Computed values

## BiIn<sub>3</sub>Mg<sub>12</sub> (P4/mmm), neutral C interstitial (C<sub>i</sub>), 32 atoms per supercell
DFT-PBEsol results
remark: doubtful
DOS near E<sub>F</sub> (about ±0.4 eV): 0.389 states/eV per atom